First-principles data

DFT (r2SCAN) gives a (010) slab of AlCdAgTe3 [#8] a surface energy of 0.3 J/m². r²SCAN+rVV10 with HSE06 band edges predicts that CuAlSe2 (103)/ScAl3N4 (010) [wurtzite (11-20)] has a valence offset (film less substrate) of 0.687 eV and a conduction offset (film less substrate) of -2.04 eV.